Computed values

film of lanthanum rhodate (100) (Pnma) on bismuth metasilicate (110) (Cmc21)
functional: r2SCAN+rVV10 with HSE06 band edges
valence band step from Bi2SiO5 to LaRhO3: 1.35 eV